Computed values

Hg₂Mg₃S₂Te₃ (space group Imm2, no. 44) | PBEsol | formation energy: -0.7 eV per atom
SnPbSi2Te6 (space group P312) | rVV10 | formation energy: -0.1 eV per atom
SbCu (space group P63/mmc) | vdW-DF3-opt2 (remark: doubtful: it includes the strain energy of another functional's geometry) | formation energy: 0.0 eV per atom
TiMoS₃Se (space group P3m1, no. 156) | r2SCAN+rVV10 (remark: doubtful: it includes the strain energy of another functional's geometry) | formation energy: -1.1 eV per atom
Ge₅C₃ (space group R3m, no. 160) | r²SCAN | formation energy: 0.5 eV per atom
Pb₂Si₅C (space group Cmm2, no. 35) | HSE06 (remark: doubtful: it includes the strain energy of another functional's geometry) | formation energy: 0.6 eV per atom
Ge₃Si₇ (space group Imm2, no. 44) | HSE06 | formation energy: 0.0 eV per atom
NiTa₇ (space group P4/mmm, no. 123) | PET-OMat-S (machine-learned potential) | formation energy: 0.0 eV per atom
CsF₃ (space group R-3m, no. 166) | r²SCAN | formation energy: -1.6 eV per atom
GaAl₅N₆ (space group P31m, no. 157) | r²SCAN | formation energy: -1.5 eV per atom
Bi4O4TeS (space group Cmmm) | MACE-MPA-0 (machine-learned potential) | formation energy: -1.0 eV per atom
V₂Co₃Al (space group P4/mmm, no. 123) | PBEsol | formation energy: -0.3 eV per atom
Si₃As₄ (space group Fd-3m, no. 227) | PBEsol | formation energy: 0.1 eV per atom
CaCdO2 (space group Pnma) | SCAN+rVV10 | formation energy: -2.2 eV per atom
Ba₂AgCuBi₂ (space group P-6m2, no. 187) | HSE06 | formation energy: -0.8 eV per atom
YZn₂Ge (space group P4/mmm, no. 123) | HSE06 | formation energy: -0.4 eV per atom
Ba₃MgGe₂ (space group Pn-3m, no. 224) | LDA | formation energy: -0.3 eV per atom
La₂InSbTe₆ (space group Cm, no. 8) | r2SCAN+D3(BJ) | formation energy: -1.0 eV per atom
SnSi3 (space group R3m) | HSE06 | formation energy: 0.1 eV per atom
Pb5S3Se2 (space group C2/m) | PBEsol | formation energy: -0.6 eV per atom
Sc₃Se₂P₂ (space group C2/m, no. 12) | optB88-vdW (remark: doubtful: it includes the strain energy of another functional's geometry) | formation energy: -1.5 eV per atom
In₂GaSb₃ (space group P3m1, no. 156) | PET-OMat-S (machine-learned potential) | formation energy: -0.1 eV per atom
Pd₃Bi (space group Pmmn, no. 59) | BLYP (remark: doubtful: it includes the strain energy of another functional's geometry) | formation energy: -0.1 eV per atom
LaSc₂In₃ (space group P4/mmm, no. 123) | optB88-vdW (remark: doubtful: it includes the strain energy of another functional's geometry) | formation energy: -0.5 eV per atom
Zr2Zn (space group C2/m) | MS-PBEl (remark: doubtful: it includes the strain energy of another functional's geometry) | formation energy: -0.2 eV per atom
A15 Nb3Pt (space group Pm-3n) | PBEsol | formation energy: -0.4 eV per atom
MgZn3STe3 (space group Amm2) | WC (remark: doubtful: it includes the strain energy of another functional's geometry) | formation energy: -0.5 eV per atom
Hf₃RuZn₂ (space group P4/mmm, no. 123) | LAK (remark: doubtful: the cell isn't fully relaxed) | formation energy: -0.4 eV per atom
Mg₂CoAg (space group P4/mmm, no. 123) | PBEsol | formation energy: 0.0 eV per atom
Cd₂Zn₃S₂Te₃ (space group R3m, no. 160) | vdW-DF3-opt2 (remark: doubtful: it includes the strain energy of another functional's geometry) | formation energy: -0.5 eV per atom
Co4As2P2SeS3 (space group P1) | HSE06 | formation energy: -0.5 eV per atom
Ba₂CaAu (space group Amm2, no. 38) | PBEsol | formation energy: -0.3 eV per atom